Computed values

Crystal  Case  Functional  Remark  Shift of the top interface's electron barrier from the unmodified interface's [eV]
shorted metal-ferroelectric-metal structure of Pca2_1 Hf₀.₅Zr₀.₅O₂(001) with Mo(110) as top and bottom electrodes  film 8 cation planes thick, ordered alloying, bcc Mo at the film's in-plane lattice constant, sharp monodomain, cubic fluorite reference for P, Pt monolayer substituting the top electrode's film-side first plane, polarization pointing from the bottom interface toward the top  r²SCAN+rVV10  not checked against measurements; an electrode reconstructed  1.73